Calculations on the Cu₂GaAlSe₂S₂ (001) surface in C2, #5 with DFT-r2SCAN yield a surface energy per unit area of 0.50 J/m2. With DFT-PBEsol, we obtain for the C15 YIr₂ (111) surface in Fd3̄m, #227 a surface energy per unit area of 2.28 J/m2. With DFT-r2SCAN, we obtain for the (0001) surface of NiCu2 in P-3m1 a surface energy per unit area of 1.65 J/m2. With RPBE, we obtain for the Chevrel-phase Mo₃Te₄ (011̄2) surface a surface energy per unit area of 0.20 J/m2. Calculations on the Ba₄Mg(CN₂)₄F₂ (110) surface in I4̄, #82 with DFT-r2SCAN yield a surface energy per unit area of 0.37 J/m2. Calculations on the (103) surface of TiV2C3 in Immm with DFT-r2SCAN yield a surface energy per unit area of 1.47 J/m2. Calculations on the ScRh₄Si₂ (001) surface in Pnma, #62 with DFT-r2SCAN yield a surface energy per unit area of 2.02 J/m2. Calculations on the Cu₂In₂Se₃S (201̄) surface in C2, #5 with DFT-r2SCAN yield a surface energy per unit area of 0.45 J/m2.